DFT results

PBE+U predicts that a sheet of MnPtSeS3 (remark: doubtful: it includes the strain energy of another functional's geometry) has a mixing energy relative to isostructural MnPtS$_4$ and MnPtSe$_4$ sheets of 4.774 meV/atom.